Crystal  Symmetry  Case  Method  Result
MgNiO2  P4/mmm  temperature: 300, grain: 20  r2SCAN+U  four-phonon contribution to the total scattering rate of heat-carrying phonons at room temperature (BTE, r2SCAN+U) 7.5 %; Λ50 (r2SCAN+U phonon BTE, 300 K) 276.3 nm
high-pressure orthorhombic WO2  -  -  r2SCAN+U  four-phonon contribution to the total scattering rate of heat-carrying phonons at room temperature (BTE, r2SCAN+U) 1.4 %
Ag2BiNi2V2O8(AsO4)  I41/acd  temperature: 300  r2SCAN+U  four-phonon contribution to the total scattering rate of heat-carrying phonons at room temperature (BTE, r2SCAN+U) 19.0 %; Λ50 (r2SCAN+U phonon BTE, 300 K) 1.3 nm
Ni2SiO4  Fd-3m  temperature: 300  r2SCAN+U  four-phonon contribution to the total scattering rate of heat-carrying phonons at room temperature (BTE, r2SCAN+U) 3.0 %; Λ50 (r2SCAN+U phonon BTE, 300 K) 122.3 nm